first transition state in the aqueous cleavage of the Si-N bond of Si(NHSiH3)(NH2)2-NH2 (a cluster model of silicon nitride) by F⁻, 3 further explicit waters, etchant at 1 mol/L, associative path; at this point: Si-F forms; B3LYP-D4/C-PCM; r(Si–N_leaving) 1.771 Å; imaginary frequency magnitude 141 cm-1; r(Si–F, forming) 2.390 Å; angle of the bond being formed to the leaving-group bond 176 deg
gas-phase dissociative ionization e⁻ + ZrCl4(NCMe) → ZrCl4 + MeCN⁺ + 2 e⁻, NCMe: acetonitrile; PBE0-D3(BJ)//ωB97X-D3(BJ) (remark: not checked against measurements); thermodynamic threshold (T = 0 K) 12.49 eV
loss of one H atom from adsorbed CH3CN to the Co(0001) surface, leaving CH2CN* and H*; harmonic transition-state theory on RPBE//rev-vdW-DF2; log10 of the forward rate coefficient in s⁻¹ at 200 °C 2.9; log10 of the forward rate coefficient in s⁻¹ at 300 °C 4.6; log10 of the forward rate coefficient in s⁻¹ at 400 °C 5.9; log10 of the backward rate constant in site⁻¹ s⁻¹ at 300 °C and unit coverages 8.4; log10 of the probability of reaction per surface impingement from the gas at 300 °C -6.4
a-GaZnO (Ga:Zn = 2:1), O atom (bonded to 3 Ga and 1 Zn; 2.74 Å from the defect) at interstitial H (charge +1; as a hydroxyl; nearest metals Zn at 2.2 Å, Zn at 2.4 Å, Zn at 2.5 Å, Ga at 2.7 Å and Zn at 2.9 Å); LAK on r²SCAN geometries (remark: such values missed their lab check; a learned potential made the glass); oxygen-17 quadrupolar coupling C_Q -1.89 MHz
ion-pair production in the gas phase (e + HCOF → HCO⁺ + F⁻ + e); r²SCAN-D4//ωB97X-D3(BJ) (remark: not checked against measurements); thermodynamic threshold (T = 0 K) 10.28 eV
one Cu adatom on the Rh(111) surface biaxially compressed by 3%; transition-state theory on r²SCAN+rVV10 with PBEsol's prefactor (remark: not checked against measurements; the slab's magnetism may be an artefact); jump rate per path along the easiest diffusion direction at 25 °C 2.7e+10 s⁻¹; jump rate per path along the easiest diffusion direction at 100 °C 6.4e+10 s⁻¹
CH3CH2O adsorbed on Mo(110) precovered with 10.7 F per nm², 1.12 nm² cell; r²SCAN+rVV10//rev-vdW-DF2 (remark: the same calculation in rev-vdW-DF2 missed its lab check on clean surfaces; the layer has a lower arrangement that the search missed); formation energy E_f with respect to gaseous CH4, H2O and H2 -0.09 eV; ΔΔE_ads vs. clean surface (positive = weaker binding) 0.05 eV
free pair of neutral copper and palladium atoms, lab energies for Pd on stationary Cu, classical scattering off the repulsive wall of the lowest electronic state found; scalar-relativistic r²SCAN (remark: not checked against measurements); −(1/N)(dE/dx)_n at E = 267 eV 510 eV Å²; −(1/N)(dE/dx)_n at E = 802 eV 970 eV Å²; −(1/N)(dE/dx)_n at E = 2675 eV 1780 eV Å²; −(1/N)(dE/dx)_n at E = 8024 eV 2930 eV Å²
fluorinated β-Ga2O3(010), with 11.6 F per nm², reaction Ga(acnac)2* + F* → Ga vacancy + GaF(acnac)2(g) (acnac = 4-iminopent-2-en-2-olate) at a top Ga atom (originally bonded to 3 F and 2 O), 1.37 nm² cell; rev-vdW-DF2//r²SCAN+rVV10 (remark: not checked against measurements; a state may be metastable; the surface is metastable, as it has a lower form); energy to desorb the etch product 4.39 eV
wurtzite AlN, Bi-on-Al substitution, direction-averaged value for charge-neutral defects; HSE06 (partly with r²SCAN force constants) + T-matrix and Boltzmann transport (remark: the same calculation in r2SCAN missed its lab check); lattice thermal conductivity at 300 K for a defect concentration of 1 × 10¹⁷ cm⁻³ 335 W m⁻¹ K⁻¹; phononic thermal conductivity at 300 K with 1 × 10¹⁸ defects per cubic centimeter 311 W m⁻¹ K⁻¹; lattice heat conductivity for 1 × 10¹⁹ defects per cubic centimeter at 300 K 233 W m⁻¹ K⁻¹; phononic thermal conductivity at 300 K with 1 × 10²⁰ defects per cubic centimeter 95.2 W m⁻¹ K⁻¹; phonon heat conductivity for 1 × 10²¹ defects per cubic centimeter at 300 K 21.7 W m⁻¹ K⁻¹
dissociation of adsorbed Ta(CH3O)2N into adsorbed Ta(CH3O)2 and adsorbed N on the N-terminated (10-11) surface of ε-TaN; harmonic transition-state theory on r²SCAN+rVV10//rev-vdW-DF2 (remark: the same calculation in rev-vdW-DF2 missed its lab check on barriers); log10 of the forward rate coefficient in s⁻¹ at 200 °C -3.7; log10 of the forward rate coefficient in s⁻¹ at 300 °C -0.7; log10 of the forward rate coefficient in s⁻¹ at 400 °C 1.4; log10 of the backward rate constant in site⁻¹ s⁻¹ at 300 °C and unit coverages 8.9
free pair of neutral fluorine and vanadium atoms, most stable electronic state found, E = 0 for the dissociated atoms; scalar-relativistic r²SCAN (remark: not checked against measurements; r2SCAN's free V atom has a configuration that isn't the lowest in CCSD(T)); interaction potential at an internuclear distance of 1.3 Å 0.943 eV; interaction potential at an internuclear distance of 1.4 Å -2.378 eV; interaction potential at an internuclear distance of 1.5 Å -4.291 eV
pristine copper (111) substrate, Mo atom (in Cl4Mo; bonded to 4 Cl, and to 3 Cu of the surface) of the adsorbed product of the step MoCl5 → MoCl4* + Cl*, 1.14 nm⁻² coverage; r²SCAN on r²SCAN+rVV10 geometries (remark: the product may have lower forms); ground-state Bader charge of Mo 1.27 e; Bader charge of Mo with the core hole (hole charge included) 1.03 e; site-resolved Mo spin moment in the electronic ground state 2.49 Bohr magnetons; local spin moment m_s(Mo) with the core hole present 2.30 Bohr magnetons; number of electrons gained by the adsorbate on core-hole formation from Bader analysis, which overestimates the charge transfer 1.04
clean Si(001)-2×1, band of the antisymmetric C-H stretch of CH3 bonded to Si (2 modes per cell) at the reacting site after the step SiH3CH3(g) → SiH2CH3* + H* (at the two atoms of one dimer (bare Si and bare Ge)), 2.4 nm² cell; r²SCAN+rVV10 (remark: not checked against measurements; this method's intensities are noisy on Si and Ge, and weak ones by twofold or more; the product may have lower forms); IR intensity per cell from the dynamic dipole normal to the surface 1.7 km/mol
manganese at the coincidence-lattice interface of copper (111) with the oxygen-terminated (0001) face of α-quartz SiO2, 0.66 nm² of interface per solute atom, surface cell ratio 4:1, relative rotation 0°, residual SiO2 strain 2.8% / 2.8%; PBEsol (remark: not checked against measurements; an idealized interface, with no sites tried inside the SiO2); minimum segregation energy over all sites, relative to a substitutional site in bulk Cu (negative if bound) -0.97 eV
underdense amorphous InGaZnO4 of density 5.24 g/cm³, O atom (neighbours Ga at 1.80 Å (which has 3 O), Zn at 1.94 Å (4 O), Zn at 1.95 Å (4 O); 2.91 Å from the defect) at an O vacancy holding one H (charge +1; as H on metal; the missing O was bonded to 2 Ga and 1 Zn; nearest metals Ga at 1.7 Å, Ga at 1.8 Å, Zn at 3.4 Å, Ga at 3.9 Å and In at 3.9 Å); HSE06 on r²SCAN geometries (remark: such values missed their lab check; a learned potential made the glass); oxygen-17 quadrupolar coupling C_Q -5.13 MHz; EFG asymmetry parameter η 0.78